{"formula": "α-cristobalite SiO2(101) surface with 4.9 single silanol groups per nm²", "case": "band of the O-H stretch of OH bonded to Hf (the highest in wavenumber of 3 such; one mode per cell) at the reacting site before the step Hf-O-H* + TiCl4 → Hf-O-TiCl3* + HCl (earlier: HfCl4 binds at O-H and loses Cl as HCl, then H2O replaces the grafted group's Cl with OH, releasing HCl (three times)), cell covering 1.6 square nanometres", "xc": "GGA-PBEsol", "remark": "not checked against measurements", "IR band intensity per simulation cell (electric field along the surface normal) [km/mol]": 110}